HSE gives ordered Ge1.5Si1.5N4 (R3, rhombohedral) a unit cell dimension a of 9.342 Å, a length of lattice vector c of 5.734 Å, a mass per unit volume of 4.760 g cm⁻³, a mean nearest-neighbour distance of 1.758 Å, a shortest N–neighbor distance in the first coordination shell of 1.727 Å and a d_max from N to its first coordination shell of 1.851 Å.

GGA-PBEsol predicts that Ho2CN2O2 (P-3m1, trigonal) has a unit cell dimension a of 3.680 Å, a length of lattice vector c of 8.086 Å, a mass per unit volume of 7.039 g cm⁻³, a mean nearest-neighbour distance of 1.792 Å, a shortest N–neighbor distance in the first coordination shell of 1.233 Å and a d_max from N to its first coordination shell of 1.233 Å.